First-principles data

In2AlP2Sb (Imm2) was studied in r²SCAN, where its computed band gap E$_{g}$ equals 0.69 eV. Mn$_{4}$FeNiB$_{4}$ (C2/m) was studied in GGA-PBEsol, where its computed band gap E$_{g}$ equals 0.00 eV.